Calculated properties

At the transition-state theory on HSE06-D3(BJ)//r²SCAN+rVV10 (no better than guessing on published processes) level, the initial uptake of Si2H6 with no inhibitor on adsorbate-free Ge(100) with dimers buckled in a p(2×2) pattern relative to a-SiO₂ (OH coverage 4.1 nm⁻²) (precursor at 10 Pa) (remark: r2SCAN+rVV10 missed its lab check on sticking probabilities; first steps on ideal surfaces, not a film's selectivity; one patch of a glass that a learned potential made; the limits are for a further step that takes 1 s or no time; the slab has a lower form; this approach missed its lab check on selectivity; uptake on bare Ge is rough) shows a lower limit of log10 of the uptake rate on bare Ge over that on SiO2 (400 °C) of 7.4, a lower limit of log10 of the uptake rate on bare Ge over that on SiO2 (500 °C) of 5.3, a lower limit of log10 of the uptake rate on bare Ge over that on SiO2 (600 °C) of 4.4, a upper limit of log10 of the uptake rate on bare Ge over that on SiO2 (400 °C) of 8.5, a upper limit of log10 of the uptake rate on bare Ge over that on SiO2 (500 °C) of 7.5 and a upper limit of log10 of the uptake rate on bare Ge over that on SiO2 (600 °C) of 6.7.